DFT results

The etch step (*Si)(*SiH)2SiH + HF(g) + H2O(g) → (*Si)(*SiH)2SiF + H2(g) + H2O(g) (HF replacing H, with H2O as the proton's relay) on Si(110), with one H on each top Si atom (1.25 nm² cell) was studied in HSE06-D3(BJ)//r²SCAN+rVV10 (remark: its k-points omit Γ, so the gap may be too wide), where its vacuum-referenced energy of the slab's lowest unoccupied state after reaction and desorption of any volatile product equals -3.18 eV.
Within HSE06-D3(BJ)//r²SCAN+rVV10, the etch step *Si + *NH2 + HCl(g) → *Si-Cl + NH3(g) (HCl turning NH2 into NH3; once the site has reacted with 2 HCl) on unpassivated β-Si₃N₄ (0001) surface (1.50 nm² supercell) (remark: the surface is metastable, as it has a lower form) is found to have a vacuum-referenced energy of the slab's lowest unoccupied state after reaction and desorption of any volatile product of -3.82 eV.